DFT results

S-covered CoSi$_2$(111), Si-Co-Si trilayer terminated (8.2 S per nm², starting from the bare surface), removal of one surface atom as SiS(g), simulation cell with a 1.10 nm² cross-section parallel to the surface by rev-vdW-DF2//r2SCAN+rVV10 (remark: not checked against measurements; a rebuilt layer, which a real surface needn't reach; an upper bound) => lowest removal energy found among the sites, with any ligands supplied by the surface 3.39 eV
a-HfOF$_2$, reaction Hf* + 4 F* + 2 pyridine(g) → Hf vacancy + HfF4(py)2(g) (py = pyridine) at a top Hf atom (originally bonded to 6 F), simulation cell with a 1.39 nm² cross-section parallel to the surface by RPBE//r2SCAN+rVV10 (remark: not checked against measurements; one site of one small amorphous model) => overall reaction energy, normalised to the number of atoms removed -0.41 eV
indium monophosphide, defect pair of Cd incorporated on the In sublattice and Cd incorporated on the In sublattice (CdIn–CdIn), charge -1, spin 1/2, about C2v symmetry, nucleus: Cd with 4 P at 2.54 to 2.60 Å, part of the defect, 2.6 Å from the atom with the most spin, mean of 2 alike by PBEsol on HSE06 geometries (remark: probably depends on the cell's size; the isotropic part lacks core polarization) => isotropic part of the hyperfine interaction with cadmium-111 46.8 MHz, axial hyperfine parameter b of ¹¹¹Cd (defined by A∥ = a + 2b) -12.9 MHz
reaction ScCp2Cl* → ScCp2* + Cl* on Al/Sc-terminated Al3Sc(111) precovered with 3.4 CH3CH(CH2)CH3 per nm², 2.03 nm² of surface per periodic cell by RPBE//rev-vdW-DF2 (remark: the barrier may be too high, as the path starts above the reactants' lowest state; it binds differently on the clean surface) => ΔE$_a$,app (covered − clean), with gas-phase reference states 3.10 eV
Ta$_4$N$_3$ (space group I4/mmm), K incorporated on the Ta sublattice (KTa), NaCl-type lattice with ordered vacancies, most favourable of the nonequivalent sites by DFT (r2SCAN) => q$_{Bader}$(K) 0.57 e, magnetic moment on the K atom 0 μ_B, trace of the relaxation volume tensor 6.9 Å3, minimum K-N distance 2.36 Å, minimum K-Ta distance 3.00 Å
amorphous Ta2O5 between TiN(001) electrodes with 5.2 more O per nm², Ta atom (bonded to 6 O at 1.87 to 2.18 Å; bonded to the added O; 3.2 Å into the amorphous Ta2O5 from the electrode's outer plane) at interstitial O (1.8 Å into the amorphous Ta2O5 from the electrode's outer plane) in a stack by r2SCAN ΔSCF (remark: atoms' shifts narrowly missed their lab check; one small model of the interface; includes a wider rearrangement of the stack; a final state screened by an electron from the metal, up to 1 eV under the poorly screened one; the oxide's binding energies are probably too high) => Fermi-referenced Ta 4f binding energy of the solid minus the vacuum-referenced value for TaF$_5$ gas -10.17 eV
formation of RuH(CH3O)Cl2(CO)2 from RuCl2(CO)2 and CH3OH by gas-phase oxidative addition by PBE0-D3(BJ)//ωB97X-D3(BJ) (remark: the same calculation in ωB97M-V missed its lab check on activation energies) => enthalpy of activation at 298 K (singlet pathway, from separated reactants) 128.1 kJ mol⁻¹
diplatinum silicide (space group I4/mmm), free-standing [100] nanowire (d = 0.45 nm), modeled as a periodic Pt$_2$Si$_2$ cell of 4 atoms by PBEsol + non-self-consistent spin-orbit coupling on rescaled r2SCAN geometries => electronic DOS per atom at the Fermi energy (smearing applied, Fermi energy in the bandgap) 0.375 states/(eV atom)